compound, space group, method, remark, second-harmonic coefficient (d31) [pm/V], second-harmonic coefficient (d13) [pm/V], second-harmonic coefficient (d11) [pm/V], second-harmonic coefficient (d32) [pm/V], second-harmonic coefficient (d33) [pm/V], second-harmonic coefficient (d12) [pm/V]
Na₄SnO₃, "Cc, #9", r2SCAN, signs depend on the cell's orientation, -8.03, 4.03, 3.55, 1.56, 1.13, -0.89